| compound | space group | theory | vL (polycrystal) [km s⁻¹] | aggregate shear-wave velocity VS [km s⁻¹] | Debye temperature from elastic wave velocities [K] |
|---|---|---|---|---|---|
| InAlGa4PAs5 | No. 8 | GFN1-xTB (tight binding) | 4.524 | 2.402 | 278.8 |